one Ni atom on free-standing monolayer 1H-WSe2 with two Se vacancies, one in each face and as close as they can be / rev-vdW-DF2 on r²SCAN+rVV10 geometries (remark: the same calculation in r2SCAN+rVV10 missed its lab check) / binding energy at the global-minimum site with respect to the free atom, positive if bound 4.15 eV / transition-state energy relative to the isolated atom, for passage through the sheet -2.22 eV / energy of the lowest-energy site referenced to the adatom on the pristine sheet -1.37 eV / energy relative to an adatom on the pristine sheet at the transition state for passing through 0.56 eV
one Ag atom on free-standing monolayer 1H-MoSe2 with two Se vacancies, one in each face and as close as they can be / RPBE on r²SCAN+rVV10 geometries (remark: the same calculation in r2SCAN+rVV10 missed its lab check) / binding energy at the global-minimum site with respect to the free atom, positive if bound 1.33 eV / transition-state energy relative to the isolated atom, for passage through the sheet 1.73 eV / energy of the lowest-energy site referenced to the adatom on the pristine sheet -1.16 eV / energy relative to an adatom on the pristine sheet at the transition state for passing through 1.89 eV
one Hf atom on free-standing pristine monolayer 1H-MoSe2 / rev-vdW-DF2 on r²SCAN+rVV10 geometries (remark: the same calculation in r2SCAN+rVV10 missed its lab check; a lower state that displaces an atom of the sheet isn't counted) / binding energy at the global-minimum site with respect to the free atom, positive if bound 3.31 eV
single In atom on freestanding pristine monolayer MoSe$_{2}$ in the 1H phase / rev-vdW-DF2 on r²SCAN+rVV10 geometries (remark: the same calculation in r2SCAN+rVV10 missed its lab check) / binding energy at the global-minimum site with respect to the free atom, positive if bound 1.07 eV / transition-state energy relative to the isolated atom, for passage through the sheet 3.92 eV
one Ir atom on free-standing monolayer 1H-WS2 with two neighbouring S vacancies in the upper face / RPBE on r²SCAN+rVV10 geometries (remark: the same calculation in r2SCAN+rVV10 missed its lab check) / binding energy at the global-minimum site with respect to the free atom, positive if bound 4.75 eV / energy of the lowest-energy site referenced to the adatom on the pristine sheet -2.69 eV
one Pd atom on unsupported monolayer h-BN with a four-atom pore (one B and its three neighbours missing) / HSE06+rVV10 on r²SCAN+rVV10 geometries (remark: the same calculation in r2SCAN+rVV10 missed its lab check) / binding energy at the global-minimum site with respect to the free atom, positive if bound 3.89 eV / energy of the lowest-energy site referenced to the adatom on the pristine sheet -2.90 eV
Al [Fm-3m, no. 225], Ti_Al–F_Al pair (with F off-center), separated by 3.52 Å, their lattice sites by 3.99 Å, 2 host atoms adjacent to both, 3 Al around F, 108-site supercell / r2SCAN (remark: this method missed its lab check on indium's pairs in Cu and Ag; may include binding to the vacancy beside F; the interaction reaches far, so further shells and periodic images may matter; may not be converged with the k-mesh) / E$_{bind}$ (> 0 attractive, < 0 repulsive) 0.100 eV
one Ru atom on free-standing pristine graphene / HSE06+rVV10 on r²SCAN+rVV10 geometries (remark: the same calculation in r2SCAN+rVV10 missed its lab check) / binding energy at the global-minimum site with respect to the free atom, positive if bound 1.36 eV / transition-state energy relative to the isolated atom, for passage through the sheet 7.13 eV
one Al atom on free-standing monolayer 1H-MoS2 with O in place of one S of the upper face / RPBE on r²SCAN+rVV10 geometries (remark: the same calculation in r2SCAN+rVV10 missed its lab check) / binding energy at the global-minimum site with respect to the free atom, positive if bound 1.55 eV / transition-state energy relative to the isolated atom, for passage through the sheet 2.52 eV / energy of the lowest-energy site referenced to the adatom on the pristine sheet -0.56 eV / energy relative to an adatom on the pristine sheet at the transition state for passing through 3.51 eV
Cu [Fm-3m], W-S pair (W on Cu's site and S on Cu's site), 108-site supercell, 3.96 Å apart, on lattice sites 3.57 Å apart, sharing no host neighbours / r2SCAN (remark: this method missed its lab check on indium's pairs in Cu and Ag; the interaction reaches far, so further shells and periodic images may matter) / E$_{bind}$ (> 0 attractive, < 0 repulsive) -0.180 eV
h-BN monolayer, free-standing, with a 21.8° tilt grain boundary of 5- and 7-membered rings with like-atom N-N bonds, and one Ir atom / rev-vdW-DF2 on r²SCAN+rVV10 geometries (remark: the same calculation in r2SCAN+rVV10 missed its lab check) / binding energy at the global-minimum site with respect to the free atom, positive if bound 2.62 eV / energy of the lowest-energy site referenced to the adatom on the pristine sheet -1.63 eV
single Mo atom on freestanding pristine monolayer MoTe$_{2}$ in the 1H phase / HSE06+rVV10 on r²SCAN+rVV10 geometries (remark: the same calculation in r2SCAN+rVV10 missed its lab check) / binding energy at the global-minimum site with respect to the free atom, positive if bound 4.42 eV / transition-state energy relative to the isolated atom, for passage through the sheet -0.15 eV
1T-PtS$_{2}$ monolayer, free-standing, with adjacent upper-face and lower-face S vacancies at minimum separation and one Co atom / r²SCAN+rVV10 (remark: this method missed its lab check; the empty opening is metastable; a lower state that displaces an atom of the sheet isn't counted) / binding energy at the global-minimum site with respect to the free atom, positive if bound 4.22 eV / energy of the Co atom at its global minimum site, bulk Co as reference 0.67 eV / energy of the lowest-energy site referenced to the adatom on the pristine sheet -1.82 eV
one Sb atom on free-standing monolayer 1T-TiS2 with one S vacancy in the upper face / r²SCAN+rVV10 (remark: this method missed its lab check) / binding energy at the global-minimum site with respect to the free atom, positive if bound 2.22 eV / transition-state energy relative to the isolated atom, for passage through the sheet 0.87 eV / energy of the Sb atom at its global minimum site, bulk Sb as reference 0.57 eV / energy change on moving one Sb atom from the bulk to the transition state for crossing the sheet 3.66 eV / energy of the lowest-energy site referenced to the adatom on the pristine sheet -0.69 eV / energy relative to an adatom on the pristine sheet at the transition state for passing through 2.40 eV
single K atom on freestanding pristine monolayer MoSe$_{2}$ in the 1H phase / RPBE on r²SCAN+rVV10 geometries (remark: the same calculation in r2SCAN+rVV10 missed its lab check) / binding energy at the global-minimum site with respect to the free atom, positive if bound 0.87 eV / transition-state energy relative to the isolated atom, for passage through the sheet 7.31 eV
one Co atom on a free-standing pristine ZrS$_{2}$ monolayer with the octahedral 1T structure / RPBE on r²SCAN+rVV10 geometries (remark: the same calculation in r2SCAN+rVV10 missed its lab check) / binding energy at the global-minimum site with respect to the free atom, positive if bound 3.35 eV / transition-state energy relative to the isolated atom, for passage through the sheet -1.37 eV
one Cu atom on free-standing pristine monolayer WSe$_{2}$ in the 1H phase, under 4% biaxial tension / r²SCAN+rVV10 (remark: this method missed its lab check) / binding energy at the global-minimum site with respect to the free atom, positive if bound 1.58 eV / transition-state energy relative to the isolated atom, for passage through the sheet -0.60 eV / energy of the Cu atom at its global minimum site, bulk Cu as reference 2.56 eV / energy change on moving one Cu atom from the bulk to the transition state for crossing the sheet 3.54 eV
one Cd atom on free-standing monolayer h-BN with a six-atom hole (one ring) / r²SCAN+rVV10 (remark: this method missed its lab check) / binding energy at the global-minimum site with respect to the free atom, positive if bound 2.39 eV / energy of the Cd atom at its global minimum site, bulk Cd as reference -1.07 eV / energy of the lowest-energy site referenced to the adatom on the pristine sheet -2.22 eV
Ir [Fm-3m, no. 225], Al_Ir + C_i defect complex, separated by 2.18 Å, 4 host atoms adjacent to both, 5 Ir around C, 108-site supercell / RPBE on rescaled r²SCAN geometries (remark: not checked against measurements; the interaction reaches far, so further shells and periodic images may matter) / E$_{bind}$ (> 0 attractive, < 0 repulsive) 0.005 eV
one Cs atom on substrate-free monolayer 1H-MoS$_{2}$ with a Mo-centred vacancy including three of its first-shell S atoms (cut from the top face) / HSE06+rVV10 on r²SCAN+rVV10 geometries (remark: the same calculation in r2SCAN+rVV10 missed its lab check) / binding energy at the global-minimum site with respect to the free atom, positive if bound 3.32 eV / transition-state energy relative to the isolated atom, for passage through the sheet 1.58 eV / energy of the lowest-energy site referenced to the adatom on the pristine sheet -1.14 eV / energy relative to an adatom on the pristine sheet at the transition state for passing through 3.76 eV
lone Mn adatom on a suspended h-BN sheet, one layer thick, with a tetravacancy of one N and its three neighbours, its 6 edge atoms replaced by O / r²SCAN+rVV10 (remark: this method missed its lab check) / binding energy at the global-minimum site with respect to the free atom, positive if bound 0.27 eV / energy of the Mn atom at its global minimum site, bulk Mn as reference 3.18 eV / energy of the lowest-energy site referenced to the adatom on the pristine sheet -0.11 eV
one Mn atom on free-standing monolayer 1H-TaS2 with one Ta vacancy / rev-vdW-DF2 (remark: the same calculation in r2SCAN+rVV10 missed its lab check) / binding energy at the global-minimum site with respect to the free atom, positive if bound 8.03 eV / energy of the Mn atom at its global minimum site, bulk Mn as reference -4.09 eV / energy of the lowest-energy site referenced to the adatom on the pristine sheet -4.41 eV
one Pb atom on free-standing monolayer 1H-WSe2 with one W vacancy / r²SCAN+rVV10 (remark: this method missed its lab check) / binding energy at the global-minimum site with respect to the free atom, positive if bound 3.39 eV / transition-state energy relative to the isolated atom, for passage through the sheet -1.87 eV / energy of the Pb atom at its global minimum site, bulk Pb as reference -0.29 eV / energy change on moving one Pb atom from the bulk to the transition state for crossing the sheet 1.23 eV / energy of the lowest-energy site referenced to the adatom on the pristine sheet -2.47 eV / energy relative to an adatom on the pristine sheet at the transition state for passing through -0.95 eV
Zn adatom on suspended single-layer 1H-MoS$_{2}$ with a single Re_Mo substitution / RPBE on r²SCAN+rVV10 geometries (remark: the same calculation in r2SCAN+rVV10 missed its lab check) / binding energy at the global-minimum site with respect to the free atom, positive if bound -0.15 eV / transition-state energy relative to the isolated atom, for passage through the sheet 5.05 eV / energy of the lowest-energy site referenced to the adatom on the pristine sheet 0.00 eV / energy relative to an adatom on the pristine sheet at the transition state for passing through 4.90 eV